Simulation summary

cubic SrF$_{2}$ (111)/graphene junction
functional: r²SCAN+rVV10
remark: this method missed its lab check
static dielectric constant ε$_{⊥}$ of the film perpendicular to its plane: 6.40

triclinic HfZrO$_{4}$ (101)/tetragonal TiAl (001) junction, which rearranged
functional: r²SCAN+rVV10
remark: this method missed its lab check
static dielectric constant ε$_{⊥}$ of the film perpendicular to its plane: 17.4

Pnma YAlO3(100) on Pm-3m RuAl(110)
functional: r²SCAN+rVV10
remark: this method missed its lab check
static dielectric constant ε$_{⊥}$ of the film perpendicular to its plane: 15.9

fluorite CaF$_{2}$ (111)/phosphorene junction
functional: r²SCAN+rVV10
remark: this method missed its lab check
static dielectric constant ε$_{⊥}$ of the film perpendicular to its plane: 6.91

orthorhombic Si$_{2}$N$_{2}$O (110)/hexagonal Ru (0001) junction
functional: r²SCAN+rVV10
remark: this method missed its lab check
static dielectric constant ε$_{⊥}$ of the film perpendicular to its plane: 5.93

tetragonal LaOF (001)/fcc Pt (100) junction
functional: r²SCAN+rVV10
remark: this method missed its lab check
static dielectric constant ε$_{⊥}$ of the film perpendicular to its plane: 10.7

tetragonal Zr$_{3}$GeO$_{8}$ (101)/fcc Pt (111) junction
functional: r²SCAN+rVV10
remark: this method missed its lab check
static dielectric constant ε$_{⊥}$ of the film perpendicular to its plane: 26.2

Pca21 HfO2(100) on Fm-3m TiC(100)
functional: r²SCAN+rVV10
remark: this method missed its lab check
static dielectric constant ε$_{⊥}$ of the film perpendicular to its plane: 18.6

orthorhombic LaScO$_{3}$ (100)/cubic FeCo (110) junction
functional: r²SCAN+rVV10
remark: this method missed its lab check
static dielectric constant ε$_{⊥}$ of the film perpendicular to its plane: 28.0

P42/nmc ZrO2(001) on Fm-3m TaC(100)
functional: r²SCAN+rVV10
remark: this method missed its lab check
static dielectric constant ε$_{⊥}$ of the film perpendicular to its plane: 18.5

X$_{1}$-La$_{2}$SiO$_{5}$ (010)/cubic TaC (100) junction
functional: r²SCAN+rVV10
remark: this method missed its lab check
static dielectric constant ε$_{⊥}$ of the film perpendicular to its plane: 14.8

C2/m Al2O3(100) on monolayer WSe2
functional: r²SCAN+rVV10
remark: this method missed its lab check
static dielectric constant ε$_{⊥}$ of the film perpendicular to its plane: 8.13

rhombohedral LaAlO$_{3}$ (01$\bar{1}$2)/fcc Ni (100) junction
functional: r²SCAN+rVV10
remark: this method missed its lab check
static dielectric constant ε$_{⊥}$ of the film perpendicular to its plane: 26.2

Fm-3m MgO(100) on Pm-3m NiAl(110)
functional: r²SCAN+rVV10
remark: this method missed its lab check
static dielectric constant ε$_{⊥}$ of the film perpendicular to its plane: 9.88

orthorhombic Si$_{2}$CN$_{4}$ (100)/cubic FeCo (110) junction
functional: r²SCAN+rVV10
remark: this method missed its lab check
static dielectric constant ε$_{⊥}$ of the film perpendicular to its plane: 5.13

I41/amd HfSiO4(101) on Fm-3m CoSi2(110)
functional: r²SCAN+rVV10
remark: this method missed its lab check
static dielectric constant ε$_{⊥}$ of the film perpendicular to its plane: 11.6

orthorhombic CaZrO$_{3}$ (100)/fcc Rh (100) junction
functional: r²SCAN+rVV10
remark: this method missed its lab check
static dielectric constant ε$_{⊥}$ of the film perpendicular to its plane: 27.9

Fm-3m ZrO2(111), distorted by relaxation, on I41/amd Mo2N(001)
functional: r²SCAN+rVV10
remark: it rests on a soft mode; this method missed its lab check
static dielectric constant ε$_{⊥}$ of the film perpendicular to its plane: 39.1

SiO$_{2}$ (001) (P4$_{1}$2$_{1}$2)/bcc Mo (100) junction
functional: r²SCAN+rVV10
remark: this method missed its lab check
static dielectric constant ε$_{⊥}$ of the film perpendicular to its plane: 3.86

orthorhombic PbZrO$_{3}$ (001) (distorted by relaxation)/hexagonal WN (10$\bar{1}$2) junction
functional: r²SCAN+rVV10
remark: it rests on a soft mode; this method missed its lab check
static dielectric constant ε$_{⊥}$ of the film perpendicular to its plane: 86.6

orthorhombic AlGaN$_{2}$ (010)/bcc Mo (100) junction
functional: r²SCAN+rVV10
remark: this method missed its lab check
static dielectric constant ε$_{⊥}$ of the film perpendicular to its plane: 8.77

monoclinic Ta$_{2}$O$_{5}$ (100)/tetragonal MoO$_{2}$ (101) junction
functional: r²SCAN+rVV10
remark: this method missed its lab check
static dielectric constant ε$_{⊥}$ of the film perpendicular to its plane: 28.1

cubic BaF$_{2}$ (111)/δ-NbN (100) junction
functional: r²SCAN+rVV10
remark: this method missed its lab check
static dielectric constant ε$_{⊥}$ of the film perpendicular to its plane: 7.40

P42/nmc ZrO2(101) on Pm-3m NiAl(111)
functional: r²SCAN+rVV10
remark: it rests on a soft mode; this method missed its lab check
static dielectric constant ε$_{⊥}$ of the film perpendicular to its plane: 48.9

cubic BaZrO$_{3}$ (100)/fcc Au (100) junction
functional: r²SCAN+rVV10
remark: it rests on a soft mode; this method missed its lab check
static dielectric constant ε$_{⊥}$ of the film perpendicular to its plane: 49.3

P41212 SiO2(101) on monolayer MoS2
functional: r²SCAN+rVV10
remark: this method missed its lab check
static dielectric constant ε$_{⊥}$ of the film perpendicular to its plane: 4.08

trigonal GeO$_{2}$ (10$\bar{1}$0)/bcc Ta (110) junction
functional: r²SCAN+rVV10
remark: this method missed its lab check
static dielectric constant ε$_{⊥}$ of the film perpendicular to its plane: 6.49

trigonal GeO$_{2}$ (10$\bar{1}$0)/1L WS$_{2}$ junction
functional: r²SCAN+rVV10
remark: this method missed its lab check
static dielectric constant ε$_{⊥}$ of the film perpendicular to its plane: 6.48

monoclinic ScAl$_{3}$N$_{4}$ (010)/hexagonal Ti (10$\bar{1}$1) junction, which rearranged
functional: r²SCAN+rVV10
remark: this method missed its lab check
static dielectric constant ε$_{⊥}$ of the film perpendicular to its plane: 9.16

orthorhombic CaZrO$_{3}$ (100)/rutile RuO$_{2}$ (100) junction
functional: r²SCAN+rVV10
remark: this method missed its lab check
static dielectric constant ε$_{⊥}$ of the film perpendicular to its plane: 27.8

ferroelectric orthorhombic ZrO$_{2}$ (110)/cubic CoSi$_{2}$ (110) junction
functional: r²SCAN+rVV10
remark: this method missed its lab check
static dielectric constant ε$_{⊥}$ of the film perpendicular to its plane: 24.4

cubic LaAlO$_{3}$ (110) (distorted by relaxation)/fcc Cu (111) junction
functional: r²SCAN+rVV10
remark: this method missed its lab check
static dielectric constant ε$_{⊥}$ of the film perpendicular to its plane: 29.7